{"formula": "loss of one H atom from adsorbed C2H5 to the surface, forming C2H4* and H*, on Si-terminated WSi2(112) in the tetragonal phase", "xc": "optB88-vdW//rev-vdW-DF2", "remark": "the same calculation in rev-vdW-DF2 missed its lab check", "activation barrier relative to the adsorbed reactant [eV]": 1.85}
{"formula": "reaction Ru(tmm)(CO)3* → Ru(CH2C(CH)CH2)(CO)3* + H* on Ru/Si-terminated CsCl-type RuSi(110) precovered with 2.4 tmm per nm²", "case": "1.7 nm² cell, tmm: trimethylenemethane", "xc": "r²SCAN+rVV10//rev-vdW-DF2", "remark": "the same calculation in rev-vdW-DF2 missed its lab check on clean surfaces' barriers", "activation barrier relative to the adsorbed reactant [eV]": 1.19, "apparent activation barrier, referenced to the gas-phase reactant [eV]": 0.55, "TS energy shift, covered minus clean surface, gas-referenced [eV]": 0.20}
{"formula": "CdS", "sg": "P63mc, #186", "case": "T2-type planar fault (I3) lying on (0001)", "xc": "DFT (r2SCAN)", "expansion normal to the fault plane [angstrom]": 0.011, "electron potential-energy step across the fault, towards the cation face [eV]": -0.079}
{"formula": "substitutional Gd on the Hf site at the 90° head-to-tail (011) domain wall of orthorhombic Pca2_1 HfO2", "case": "twin variants related by b↔c under (a,c,b), charge q = -1, defect site (0.5, 0.5, 0) referred to the nonpolar parent cell, one defect for every 74 Å² of wall", "xc": "LDA on r²SCAN+rVV10 geometries", "remark": "not checked against measurements; the two domains differ here, though by symmetry they shouldn't; the periodic cell distorts the wall's potential step; uncorrected for its images' field, which can attract the wall", "magnitude of ΔE between the domains on either side of the wall [eV]": 0.031}